Relaxed structures from a DFT study of an adlayer of Me-amd on Al/Cu-terminated θ-CuAl2(101)

They can include metastable forms and reference structures, such as a clean host or a free molecule. Learned potentials proposed many of the starting structures, and made any amorphous part.

A slab (Al64C20Cu32H45N10), relaxed in rev-vdW-DF2 with the first 40 atoms held:
171
Lattice="14.366 0 0 -5.9777 13.0633 0 0 0 25" pbc="T T F"
Al 4.841 0.175 6
Al 9.481 1.808 6
Al -0.245 3.441 6
Al 4.395 5.074 6
Al 9.035 6.707 6
Al -0.691 8.339 6
Al 3.949 9.972 6
Al 8.589 11.605 6
Cu 0.677 1.055 6.348
Cu 5.317 2.688 6.348
Cu 9.958 4.321 6.348
Cu 0.232 5.954 6.348
Cu 4.872 7.587 6.348
Cu 9.512 9.22 6.348
Cu -0.214 10.852 6.348
Cu 4.426 12.485 6.348
Al 12.49 0.901 6.696
Al 2.764 2.534 6.696
Al 7.404 4.167 6.696
Al -2.322 5.8 6.696
Al 2.318 7.433 6.696
Al 6.958 9.066 6.696
Al -2.768 10.699 6.696
Al 1.872 12.332 6.696
Al 7.045 1.556 7.896
Al 11.685 3.189 7.896
Al 1.959 4.822 7.896
Al 6.599 6.455 7.896
Al -3.127 8.088 7.896
Al 1.513 9.721 7.896
Al 6.153 11.353 7.896
Al -3.573 12.986 7.896
Cu 4.492 1.402 8.244
Cu 9.132 3.035 8.244
Cu -0.594 4.668 8.244
Cu 4.046 6.301 8.244
Cu 8.686 7.934 8.244
Cu -1.04 9.567 8.244
Cu 3.6 11.2 8.244
Cu 8.24 12.833 8.244
Al 9.988 0.649 8.578
Al 0.286 2.289 8.582
Al 4.926 3.924 8.555
Al 9.546 5.551 8.581
Al -0.169 7.196 8.575
Al 4.488 8.816 8.599
Al 9.127 10.452 8.601
Al -0.611 12.077 8.608
Al 12.433 0.902 9.641
Al 2.745 2.539 9.655
Al 7.389 4.099 9.668
Al -2.36 5.738 9.659
Al 2.284 7.401 9.671
Al 6.932 9.042 9.652
Al -2.809 10.674 9.656
Al 1.815 12.323 9.69
Cu 3.609 0.146 10.139
Cu 8.245 1.723 10.128
Cu -1.482 3.35 10.134
Cu 3.148 4.994 10.143
Cu 7.367 11.595 10.142
Cu 7.822 6.606 10.232
Cu -1.894 8.26 10.247
Cu 2.743 9.944 10.167
Al 1 0.123 10.576
Al 5.634 1.67 10.574
Al 10.193 3.266 10.633
Al 0.386 5.04 10.599
Al 5.199 6.396 10.563
Al 9.884 8.022 10.568
Al 0.195 9.7 10.568
Al 4.787 11.558 10.591
Al 4.531 8.791 11.556
Al 9.122 10.398 11.554
Al -0.64 12.024 11.648
Cu 2.036 3.633 11.816
Cu 11.911 1.953 11.887
Cu 6.815 5.09 11.858
Cu -2.824 6.728 11.886
Cu 1.962 8.525 11.929
Cu 6.541 10.2 11.878
Cu -3.255 11.85 11.882
Cu 7.34 0.379 11.954
Al 4.65 3.835 11.995
Al 9.333 5.575 12.122
Al -0.281 7.335 12.111
Al 3.074 1.427 12.246
Al 2.338 6.16 12.205
Al 9.919 0.535 12.306
Al 0.09 2.198 12.277
Al 7.601 2.848 12.313
Al 12.153 4.435 12.27
Al 7.26 7.905 12.264
Al -2.277 9.658 12.258
Al 2.406 11.238 12.294
Al 7.032 12.86 12.291
N 4.515 3.657 13.967
H 4.779 5.729 14.025
N 3.771 1.45 14.057
H 0.503 5.723 14.113
N 9.055 5.818 14.096
N -0.668 7.455 14.074
N -2.312 9.123 14.125
H 6.986 10.759 14.122
N 0.168 1.809 14.235
H 10.211 4.077 14.169
N 7.391 7.473 14.156
H 1.936 9.25 14.183
H -3.988 10.367 14.23
N 2.893 11.114 14.173
N 7.59 12.75 14.16
N 9.952 0.121 14.266
H 5.696 8.687 14.332
H -2.975 12.585 14.262
H 10.975 1.931 14.405
H 1.244 3.588 14.383
C 4.318 2.528 14.647
C 4.902 4.864 14.696
C -1.534 8.215 14.744
C 3.61 0.233 14.848
C 0.016 6.403 14.827
C 8.246 6.632 14.773
C -0.278 0.713 14.854
C 9.797 4.82 14.867
C -3.372 9.761 14.913
C 2.36 9.967 14.909
C 7.253 11.523 14.874
C 3.456 12.114 14.875
H 5.966 4.84 14.999
C 6.398 8.155 14.993
C 10.507 1.2 15.084
C 0.735 2.878 15.055
H -1.401 12.798 15.053
H 10.656 5.254 15.413
H -0.686 5.798 15.425
H -4.032 9.017 15.391
H 0.81 6.801 15.485
H 3.143 9.427 15.471
H 8.105 11.128 15.457
H 6.38 11.636 15.545
H -0.042 3.43 15.617
H 9.149 4.277 15.575
H 4.268 5.037 15.582
H 5.817 7.444 15.604
H 1.55 10.248 15.608
H 9.731 1.722 15.673
H 6.846 8.907 15.666
H -2.978 10.442 15.69
H 3.092 0.416 15.807
H 11.299 0.849 15.768
H 1.487 2.504 15.771
C 4.723 2.429 16.099
C -1.671 8.037 16.239
H 5.247 1.48 16.276
C 8.271 6.61 16.286
C -0.189 0.633 16.362
H 5.39 3.245 16.391
C 3.456 11.998 16.382
H -2.414 7.252 16.466
H 0.842 0.401 16.679
H 7.532 5.892 16.683
H 9.254 6.312 16.666
H 8.025 7.593 16.703
H -0.723 7.732 16.694
H -2.007 8.959 16.726
H 3.93 11.058 16.701
H -0.459 1.595 16.818
H 3.844 2.447 16.765
H 2.418 11.969 16.75
H 7.543 12.924 16.773
H 3.967 12.828 16.874

A slab (Al64C20Cu32H45N10), relaxed in rev-vdW-DF2 with the first 40 atoms held:
171
Lattice="14.366 0 0 -5.9777 13.0633 0 0 0 25" pbc="T T F"
Al 4.841 0.175 6
Al 9.481 1.808 6
Al -0.245 3.441 6
Al 4.395 5.074 6
Al 9.035 6.707 6
Al -0.691 8.339 6
Al 3.949 9.972 6
Al 8.589 11.605 6
Cu 0.677 1.055 6.348
Cu 5.317 2.688 6.348
Cu 9.958 4.321 6.348
Cu 0.232 5.954 6.348
Cu 4.872 7.587 6.348
Cu 9.512 9.22 6.348
Cu -0.214 10.852 6.348
Cu 4.426 12.485 6.348
Al 12.49 0.901 6.696
Al 2.764 2.534 6.696
Al 7.404 4.167 6.696
Al -2.322 5.8 6.696
Al 2.318 7.433 6.696
Al 6.958 9.066 6.696
Al -2.768 10.699 6.696
Al 1.872 12.332 6.696
Al 7.045 1.556 7.896
Al 11.685 3.189 7.896
Al 1.959 4.822 7.896
Al 6.599 6.455 7.896
Al -3.127 8.088 7.896
Al 1.513 9.721 7.896
Al 6.153 11.353 7.896
Al -3.573 12.986 7.896
Cu 4.492 1.402 8.244
Cu 9.132 3.035 8.244
Cu -0.594 4.668 8.244
Cu 4.046 6.301 8.244
Cu 8.686 7.934 8.244
Cu -1.04 9.567 8.244
Cu 3.6 11.2 8.244
Cu 8.24 12.833 8.244
Al 9.987 0.65 8.58
Al 0.288 2.29 8.583
Al 4.928 3.924 8.555
Al 9.545 5.551 8.582
Al -0.168 7.196 8.574
Al 4.485 8.816 8.596
Al 9.126 10.451 8.604
Al -0.612 12.077 8.607
Al 12.435 0.906 9.639
Al 2.747 2.54 9.654
Al 7.389 4.1 9.672
Al -2.362 5.741 9.658
Al 2.283 7.401 9.671
Al 6.926 9.041 9.651
Al -2.809 10.672 9.655
Al 1.814 12.322 9.691
Cu 3.606 0.144 10.14
Cu 8.244 1.722 10.132
Cu -1.479 3.355 10.137
Cu 3.151 4.993 10.141
Cu 7.362 11.593 10.138
Cu 7.819 6.61 10.236
Cu -1.89 8.261 10.247
Cu 2.743 9.944 10.166
Al 0.993 0.114 10.576
Al 5.63 1.665 10.575
Al 10.185 3.283 10.629
Al 0.382 5.053 10.6
Al 5.204 6.394 10.564
Al 9.888 8.027 10.565
Al 0.194 9.7 10.569
Al 4.782 11.559 10.59
Al 4.536 8.786 11.549
Al 9.106 10.398 11.564
Al -0.648 12.018 11.65
Cu 2.031 3.635 11.81
Cu 11.892 1.964 11.879
Cu 6.819 5.088 11.863
Cu -2.816 6.738 11.889
Cu 1.963 8.527 11.929
Cu 6.532 10.207 11.88
Cu -3.262 11.844 11.879
Cu 7.335 0.369 11.953
Al 4.648 3.832 11.994
Al 9.342 5.581 12.116
Al -0.281 7.346 12.14
Al 3.059 1.426 12.24
Al 0.077 2.195 12.246
Al 2.339 6.161 12.2
Al 9.906 0.541 12.304
Al 7.584 2.84 12.317
Al 12.155 4.446 12.271
Al 7.318 7.938 12.266
Al -2.296 9.65 12.26
Al 2.403 11.23 12.301
Al 7.002 12.865 12.278
N 4.508 3.647 13.965
H 4.771 5.719 14.031
N 3.75 1.443 14.052
N 9.063 5.81 14.09
N -0.651 7.505 14.108
N -2.355 9.113 14.127
N 7.566 12.758 14.14
N 0.156 1.812 14.206
H 10.209 4.06 14.157
H 0.655 5.875 14.196
N 7.412 7.475 14.153
H 2.226 9.133 14.185
H -4.066 10.308 14.196
H 6.588 10.917 14.196
N 2.914 11.11 14.177
N 9.933 0.138 14.265
H 0.949 3.733 14.322
H 5.713 8.683 14.32
H -3.013 12.584 14.256
H 11.06 1.885 14.419
C 4.306 2.517 14.642
C 4.899 4.85 14.697
C 3.575 0.228 14.844
C -0.231 0.693 14.82
C 8.256 6.622 14.769
C -1.555 8.236 14.761
C 9.798 4.802 14.857
C 0.086 6.511 14.889
C -3.449 9.719 14.892
C 2.455 9.932 14.913
C 7.168 11.564 14.877
C 3.431 12.136 14.877
C 0.674 2.919 15.009
H 5.964 4.824 14.995
C 6.412 8.152 14.985
C 10.504 1.205 15.087
H -1.441 12.784 15.053
H 8.037 10.971 15.219
H 10.657 5.228 15.408
H -4.098 8.956 15.356
H -0.586 5.852 15.465
H 1.528 10.121 15.489
H 9.728 1.794 15.607
H 1.595 2.651 15.557
H 9.144 4.26 15.561
H 4.269 5.019 15.588
H 0.821 6.973 15.574
H 5.829 7.438 15.591
H 3.226 9.539 15.599
H -0.075 3.302 15.726
H 6.855 8.904 15.662
H -3.091 10.412 15.676
H 3.054 0.417 15.8
H 11.22 0.822 15.834
H 6.532 11.792 15.752
C 4.716 2.412 16.092
C -0.017 0.514 16.306
H 5.226 1.455 16.267
C 8.269 6.585 16.283
C -1.709 8.052 16.254
H 5.398 3.218 16.38
C 3.395 12.061 16.388
H -2.37 7.192 16.465
H -5.566 12.588 16.517
H 0.644 1.275 16.728
H 7.534 5.856 16.666
H 9.252 6.291 16.666
H 8.011 7.562 16.708
H -0.745 7.844 16.73
H -2.148 8.932 16.732
H 2.45 11.617 16.726
H 13.386 0.568 16.843
H 3.842 2.445 16.764
H 4.207 11.417 16.768
H 3.498 13.045 16.852

A slab (Al64C24Cu32H54N12), relaxed in rev-vdW-DF2 with the first 40 atoms held:
186
Lattice="14.366 0 0 -5.9777 13.0633 0 0 0 25" pbc="T T F"
Al 4.841 0.175 6
Al 9.481 1.808 6
Al -0.245 3.441 6
Al 4.395 5.074 6
Al 9.035 6.707 6
Al -0.691 8.339 6
Al 3.949 9.972 6
Al 8.589 11.605 6
Cu 0.677 1.055 6.348
Cu 5.317 2.688 6.348
Cu 9.958 4.321 6.348
Cu 0.232 5.954 6.348
Cu 4.872 7.587 6.348
Cu 9.512 9.22 6.348
Cu -0.214 10.852 6.348
Cu 4.426 12.485 6.348
Al 12.49 0.901 6.696
Al 2.764 2.534 6.696
Al 7.404 4.167 6.696
Al -2.322 5.8 6.696
Al 2.318 7.433 6.696
Al 6.958 9.066 6.696
Al -2.768 10.699 6.696
Al 1.872 12.332 6.696
Al 7.045 1.556 7.896
Al 11.685 3.189 7.896
Al 1.959 4.822 7.896
Al 6.599 6.455 7.896
Al -3.127 8.088 7.896
Al 1.513 9.721 7.896
Al 6.153 11.353 7.896
Al -3.573 12.986 7.896
Cu 4.492 1.402 8.244
Cu 9.132 3.035 8.244
Cu -0.594 4.668 8.244
Cu 4.046 6.301 8.244
Cu 8.686 7.934 8.244
Cu -1.04 9.567 8.244
Cu 3.6 11.2 8.244
Cu 8.24 12.833 8.244
Al 10.007 0.657 8.589
Al 0.271 2.299 8.571
Al 4.907 3.921 8.595
Al 9.569 5.548 8.565
Al -0.165 7.188 8.589
Al 4.466 8.83 8.572
Al 9.101 10.453 8.595
Al -0.603 12.08 8.565
Al 12.464 0.89 9.629
Al 2.736 2.484 9.627
Al 7.353 4.157 9.649
Al 2.292 7.421 9.629
Al 6.93 9.015 9.627
Al -2.819 10.689 9.649
Al -2.366 5.787 9.665
Al 1.828 12.318 9.664
Cu 3.656 0.097 10.125
Cu 8.203 1.781 10.145
Cu 7.85 6.628 10.123
Cu -1.969 8.312 10.145
Cu -1.491 3.378 10.217
Cu 3.173 4.99 10.211
Cu 2.703 9.909 10.216
Cu 7.366 11.522 10.211
Al 10.28 3.421 10.544
Al 0.577 4.754 10.495
Al 0.107 9.952 10.544
Al 4.771 11.284 10.495
Al 0.918 0.011 10.619
Al 5.115 6.543 10.619
Al 5.605 1.726 10.754
Al 9.8 8.257 10.752
Al 9.891 0.562 11.546
Al -0.281 7.094 11.548
Cu 11.867 1.948 11.849
Cu 2.182 3.505 11.842
Cu 1.695 8.48 11.849
Cu 6.375 10.035 11.841
Cu 7.382 0.358 11.924
Cu 6.867 5.256 11.857
Cu -2.79 6.892 11.925
Cu -3.309 11.787 11.856
Al 0.05 2.226 12.064
Al 4.726 4.016 12.111
Al 9.458 5.577 12.116
Al 4.244 8.756 12.063
Al 8.918 10.546 12.111
Al -0.716 12.11 12.111
Al 2.901 1.26 12.164
Al 2.444 6.196 12.235
Al 7.104 7.792 12.165
Al 6.635 12.726 12.234
Al 8.013 3.095 12.265
Al -1.778 4.684 12.338
Al -2.16 9.627 12.266
Al 2.415 11.213 12.338
H 0.947 0.521 14.04
H 5.147 7.054 14.039
H 5.123 0.973 14.058
N -0.059 2.363 14.055
N 8.687 3.146 14.108
N 4.394 4.282 14.081
N 9.106 5.429 14.088
N 2.486 5.638 14.099
H 9.323 7.496 14.07
N 4.137 8.894 14.054
N -1.485 9.685 14.11
N 8.585 10.812 14.081
N -1.07 11.969 14.083
N 6.678 12.168 14.098
H 10.807 0.068 14.186
H 8.592 1.078 14.189
H 6.041 3.007 14.211
N -1.418 4.259 14.222
H 0.638 6.601 14.186
H -1.576 7.617 14.196
H -4.136 9.533 14.21
N 2.775 10.787 14.221
H 11.61 5.819 14.508
H 1.431 12.342 14.509
C 3.423 4.915 14.739
C 7.614 11.445 14.739
C 4.936 0.178 14.795
C 0.671 1.309 14.758
C -0.685 3.278 14.788
C 8.887 4.303 14.766
C 9.133 6.7 14.804
C 4.87 7.842 14.757
C 3.509 9.808 14.787
C -1.288 10.845 14.764
C 8.67 1.92 14.891
C 5.393 3.584 14.885
C 1.396 6.218 14.883
C -1.5 8.462 14.896
C 9.582 10.111 14.884
C 5.588 12.748 14.882
C -2.134 5.157 15.125
C 2.055 11.682 15.125
H 1.615 1.684 15.197
H 5.814 8.218 15.195
H 3.974 0.403 15.29
H 8.17 6.924 15.297
H 6.047 4.292 15.427
H -4.129 10.816 15.428
H 5.744 0.233 15.547
H 11.899 0.546 15.496
H 9.593 1.792 15.484
H 0.911 5.476 15.536
H 1.729 7.079 15.497
H -0.576 8.337 15.488
H 5.102 12.007 15.536
H 0.067 0.844 15.553
H 7.805 1.855 15.582
H 4.945 2.886 15.612
H 9.94 6.752 15.559
H 4.268 7.376 15.553
H -2.364 8.396 15.588
H 9.132 9.411 15.609
H -1.454 5.793 15.721
H 2.733 12.321 15.721
H 11.569 4.612 15.818
H 1.395 11.135 15.818
C 3.38 4.812 16.25
C 7.571 11.34 16.249
C -0.593 3.204 16.299
C 8.846 4.287 16.277
C 3.602 9.734 16.298
C -1.331 10.834 16.276
H 0.375 2.803 16.62
H 3.005 3.819 16.554
H 7.922 3.809 16.635
H 4.569 9.332 16.62
H 7.193 10.348 16.553
H -2.257 10.357 16.633
H 12.991 2.535 16.7
H 9.68 3.689 16.679
H 4.386 4.918 16.678
H 8.908 5.288 16.712
H 2.735 5.568 16.704
H 2.818 9.068 16.701
H -0.499 10.236 16.681
H 8.576 11.444 16.678
H -1.269 11.836 16.707
H 6.927 12.098 16.704
H -0.729 4.182 16.769
H 3.468 10.713 16.768

A slab (Al64C24Cu32H54N12), relaxed in rev-vdW-DF2 with the first 40 atoms held:
186
Lattice="14.366 0 0 -5.9777 13.0633 0 0 0 25" pbc="T T F"
Al 4.841 0.175 6
Al 9.481 1.808 6
Al -0.245 3.441 6
Al 4.395 5.074 6
Al 9.035 6.707 6
Al -0.691 8.339 6
Al 3.949 9.972 6
Al 8.589 11.605 6
Cu 0.677 1.055 6.348
Cu 5.317 2.688 6.348
Cu 9.958 4.321 6.348
Cu 0.232 5.954 6.348
Cu 4.872 7.587 6.348
Cu 9.512 9.22 6.348
Cu -0.214 10.852 6.348
Cu 4.426 12.485 6.348
Al 12.49 0.901 6.696
Al 2.764 2.534 6.696
Al 7.404 4.167 6.696
Al -2.322 5.8 6.696
Al 2.318 7.433 6.696
Al 6.958 9.066 6.696
Al -2.768 10.699 6.696
Al 1.872 12.332 6.696
Al 7.045 1.556 7.896
Al 11.685 3.189 7.896
Al 1.959 4.822 7.896
Al 6.599 6.455 7.896
Al -3.127 8.088 7.896
Al 1.513 9.721 7.896
Al 6.153 11.353 7.896
Al -3.573 12.986 7.896
Cu 4.492 1.402 8.244
Cu 9.132 3.035 8.244
Cu -0.594 4.668 8.244
Cu 4.046 6.301 8.244
Cu 8.686 7.934 8.244
Cu -1.04 9.567 8.244
Cu 3.6 11.2 8.244
Cu 8.24 12.833 8.244
Al 10.006 0.656 8.591
Al 0.273 2.299 8.572
Al 4.909 3.922 8.595
Al 9.569 5.547 8.565
Al -0.165 7.188 8.589
Al 4.466 8.831 8.572
Al 9.103 10.453 8.595
Al -0.601 12.079 8.565
Al 12.464 0.888 9.629
Al 2.737 2.483 9.628
Al 2.292 7.421 9.63
Al 6.931 9.017 9.626
Al 7.355 4.156 9.652
Al -2.366 5.786 9.662
Al -2.817 10.687 9.65
Al 1.828 12.318 9.667
Cu 3.654 0.093 10.121
Cu 8.202 1.778 10.146
Cu 7.849 6.627 10.124
Cu -1.968 8.309 10.144
Cu -1.49 3.38 10.212
Cu 3.178 4.991 10.215
Cu 2.704 9.913 10.214
Cu 7.373 11.524 10.214
Al 10.271 3.415 10.548
Al 0.583 4.749 10.497
Al 0.101 9.948 10.547
Al 4.774 11.287 10.496
Al 0.93 0.019 10.623
Al 5.117 6.553 10.62
Al 5.606 1.723 10.749
Al 9.8 8.257 10.753
Al -0.275 7.091 11.545
Al 9.891 0.562 11.553
Cu 11.867 1.956 11.842
Cu 2.189 3.501 11.842
Cu 1.696 8.489 11.844
Cu 6.38 10.038 11.84
Cu 7.378 0.357 11.928
Cu 6.86 5.259 11.858
Cu -2.79 6.885 11.922
Cu -3.303 11.788 11.86
Al 0.054 2.224 12.06
Al 4.724 4.027 12.135
Al 9.459 5.564 12.11
Al 4.246 8.761 12.068
Al 8.919 10.561 12.133
Al -0.71 12.09 12.127
Al 2.955 1.267 12.17
Al 2.456 6.206 12.237
Al 7.127 7.801 12.165
Al 6.647 12.737 12.236
Al 7.974 3.082 12.273
Al -1.766 4.683 12.338
Al -2.19 9.609 12.268
Al 2.423 11.216 12.341
H 0.981 0.526 14.035
H 5.168 7.062 14.047
N -0.032 2.365 14.052
N 8.632 3.15 14.122
N 4.357 4.286 14.103
N 9.091 5.425 14.077
N 2.508 5.723 14.12
H 9.541 7.452 14.111
N 4.158 8.903 14.06
N -1.534 9.653 14.118
N 8.557 10.825 14.102
N -1.068 11.926 14.096
N 6.7 12.252 14.12
H 11.061 0.5 14.22
H 5.37 0.887 14.152
H 8.703 1.08 14.213
H 6.012 3.022 14.245
N -1.398 4.255 14.22
H 0.901 7.045 14.22
H -1.477 7.58 14.192
H -4.139 9.582 14.247
N 2.798 10.798 14.224
H 11.58 5.772 14.515
H 1.43 12.334 14.514
C 4.968 0.12 14.83
C 0.714 1.319 14.751
C -0.65 3.284 14.785
C 8.804 4.32 14.764
C 3.383 4.922 14.755
C 9.15 6.689 14.799
C 4.9 7.856 14.762
C 3.541 9.825 14.791
C -1.358 10.815 14.772
C 7.579 11.458 14.754
C 8.634 1.926 14.912
C 5.307 3.531 14.916
C 1.479 6.406 14.904
C -1.542 8.422 14.897
C 9.52 10.09 14.918
C 5.669 12.932 14.905
C -2.152 5.117 15.128
H 8.153 7.024 15.139
C 2.057 11.674 15.129
H 3.968 0.458 15.161
H 1.663 1.7 15.174
H 5.848 8.236 15.187
H 0.778 5.703 15.383
H 4.976 12.226 15.391
H 7.707 1.78 15.503
H 4.819 2.767 15.546
H -2.472 8.278 15.483
H 0.123 0.856 15.559
H 9.497 1.88 15.6
H 5.903 4.193 15.57
H 4.306 7.394 15.568
H -0.683 8.364 15.588
H 9.046 9.328 15.559
H -4.254 10.767 15.559
H 5.631 0.069 15.713
H 12.075 0.541 15.672
H -1.504 5.765 15.746
H 9.823 6.648 15.675
H 1.908 7.072 15.677
H 2.716 12.316 15.742
H 11.56 4.536 15.8
H 1.397 11.106 15.806
C -0.53 3.237 16.295
C 8.626 4.407 16.264
C 3.275 4.722 16.252
C 3.657 9.779 16.301
C -1.53 10.882 16.274
C 7.476 11.261 16.251
H 3.095 3.657 16.474
H 7.958 5.245 16.515
H 7.308 10.195 16.477
H -2.165 11.739 16.544
H 0.427 2.804 16.607
H 4.607 9.337 16.618
H 13.033 2.617 16.73
H 8.199 3.491 16.682
H -0.614 4.234 16.741
H 2.47 5.303 16.705
H 2.845 9.167 16.734
H -1.99 9.974 16.675
H 3.58 10.777 16.747
H 8.417 11.541 16.749
H 6.665 11.834 16.704
H 9.584 4.602 16.775
H 4.219 4.991 16.751
H -0.564 11.03 16.786

A slab (Al64C24Cu32H54N12), relaxed in rev-vdW-DF2 with the first 40 atoms held:
186
Lattice="14.366 0 0 -5.9777 13.0633 0 0 0 25" pbc="T T F"
Al 4.841 0.175 6
Al 9.481 1.808 6
Al -0.245 3.441 6
Al 4.395 5.074 6
Al 9.035 6.707 6
Al -0.691 8.339 6
Al 3.949 9.972 6
Al 8.589 11.605 6
Cu 0.677 1.055 6.348
Cu 5.317 2.688 6.348
Cu 9.958 4.321 6.348
Cu 0.232 5.954 6.348
Cu 4.872 7.587 6.348
Cu 9.512 9.22 6.348
Cu -0.214 10.852 6.348
Cu 4.426 12.485 6.348
Al 12.49 0.901 6.696
Al 2.764 2.534 6.696
Al 7.404 4.167 6.696
Al -2.322 5.8 6.696
Al 2.318 7.433 6.696
Al 6.958 9.066 6.696
Al -2.768 10.699 6.696
Al 1.872 12.332 6.696
Al 7.045 1.556 7.896
Al 11.685 3.189 7.896
Al 1.959 4.822 7.896
Al 6.599 6.455 7.896
Al -3.127 8.088 7.896
Al 1.513 9.721 7.896
Al 6.153 11.353 7.896
Al -3.573 12.986 7.896
Cu 4.492 1.402 8.244
Cu 9.132 3.035 8.244
Cu -0.594 4.668 8.244
Cu 4.046 6.301 8.244
Cu 8.686 7.934 8.244
Cu -1.04 9.567 8.244
Cu 3.6 11.2 8.244
Cu 8.24 12.833 8.244
Al 10.009 0.656 8.589
Al 0.272 2.299 8.572
Al 4.907 3.922 8.595
Al 9.569 5.548 8.565
Al -0.164 7.188 8.589
Al 4.466 8.831 8.571
Al 9.103 10.453 8.595
Al -0.602 12.079 8.565
Al 12.465 0.889 9.629
Al 2.736 2.483 9.627
Al 7.353 4.155 9.649
Al 2.293 7.421 9.63
Al 6.931 9.017 9.626
Al -2.366 5.788 9.667
Al -2.818 10.69 9.651
Al 1.829 12.317 9.664
Cu 3.655 0.097 10.121
Cu 8.205 1.779 10.144
Cu 7.853 6.627 10.127
Cu -1.967 8.314 10.145
Cu -1.491 3.378 10.216
Cu 3.172 4.989 10.212
Cu 2.705 9.91 10.217
Cu 7.372 11.524 10.211
Al 10.281 3.416 10.543
Al 0.578 4.752 10.495
Al 0.107 9.951 10.546
Al 4.775 11.286 10.495
Al 0.928 0.016 10.623
Al 5.111 6.539 10.616
Al 5.611 1.723 10.75
Al 9.8 8.259 10.754
Al 9.894 0.563 11.55
Al -0.278 7.095 11.546
Cu 11.87 1.948 11.849
Cu 2.18 3.501 11.842
Cu 6.383 10.04 11.842
Cu 7.386 0.36 11.925
Cu 6.863 5.25 11.855
Cu -2.785 6.896 11.927
Cu 1.699 8.481 11.85
Cu -3.299 11.792 11.86
Al 0.051 2.225 12.063
Al 4.722 4.012 12.113
Al 9.462 5.576 12.098
Al 4.249 8.758 12.06
Al 8.929 10.552 12.115
Al -0.708 12.107 12.121
Al 2.941 1.268 12.171
Al 2.439 6.193 12.237
Al 7.083 7.788 12.158
Al 6.648 12.731 12.235
Al 8.018 3.093 12.266
Al -1.772 4.686 12.337
Al -2.169 9.623 12.272
Al 2.422 11.217 12.338
H 0.958 0.526 14.037
H 5.149 7.051 14.038
H 9.262 7.511 14.03
H 5.362 0.929 14.135
N -0.053 2.365 14.053
N 8.692 3.155 14.11
N 4.394 4.284 14.082
N 9.108 5.438 14.069
N 2.49 5.645 14.103
N 4.145 8.895 14.052
N -1.507 9.687 14.121
N 8.588 10.81 14.085
N -1.063 11.964 14.091
N 6.687 12.176 14.1
H 10.819 0.082 14.186
H 8.543 1.09 14.21
H 6.044 3.013 14.208
N -1.411 4.261 14.22
H 0.653 6.629 14.195
H -1.45 7.617 14.196
H -4.145 9.515 14.217
N 2.786 10.789 14.22
H 11.622 5.827 14.505
H 1.431 12.335 14.513
C 3.425 4.919 14.742
C 7.619 11.447 14.742
C 4.975 0.161 14.821
C 0.68 1.313 14.755
C -0.678 3.281 14.786
C 8.9 4.316 14.757
C 9.123 6.713 14.774
C 4.877 7.842 14.755
C 3.521 9.81 14.785
C -1.338 10.852 14.771
C 8.665 1.935 14.903
C 5.393 3.584 14.884
C 1.406 6.232 14.89
C -1.496 8.459 14.903
C 9.571 10.09 14.891
C 5.599 12.76 14.883
C -2.128 5.16 15.124
C 2.058 11.675 15.126
H 3.978 0.494 15.166
H 1.624 1.69 15.195
H 5.823 8.216 15.191
H 8.173 6.913 15.302
H 6.044 4.29 15.432
H 11.912 0.557 15.496
H 9.603 1.784 15.466
H 0.91 5.492 15.538
H 9.956 6.796 15.499
H 1.747 7.085 15.509
H -2.411 8.315 15.512
H -4.14 10.78 15.453
H 5.11 12.021 15.536
H 0.078 0.846 15.551
H 7.822 1.9 15.622
H 4.945 2.88 15.606
H 4.275 7.379 15.554
H -0.619 8.401 15.571
H 9.105 9.386 15.602
H 5.651 0.117 15.694
H -1.448 5.793 15.723
H 2.729 12.315 15.729
H 11.572 4.616 15.813
H 1.4 11.115 15.811
C -0.584 3.207 16.297
C 8.88 4.314 16.269
C 3.385 4.813 16.252
C 3.618 9.739 16.296
C -1.5 10.922 16.274
C 7.571 11.342 16.252
H -2.138 11.776 16.548
H 0.387 2.81 16.617
H 3.016 3.817 16.555
H 7.913 3.941 16.643
H 4.585 9.334 16.615
H 7.176 10.356 16.554
H 13.003 2.534 16.699
H 9.649 3.631 16.663
H 4.39 4.925 16.679
H 9.055 5.305 16.695
H 2.736 5.565 16.709
H 2.833 9.076 16.703
H -1.952 10.012 16.681
H 8.577 11.429 16.682
H 6.939 12.11 16.706
H -0.724 4.184 16.769
H 3.489 10.72 16.764
H -0.532 11.076 16.78
